DFT results

| crystal | symmetry | system | functional | mean atomic volume [Å^3/atom] |
|---|---|---|---|---|
| BVO₄ | Cmmm | under 15 GPa | DFT (PBEsol) | 7.5 |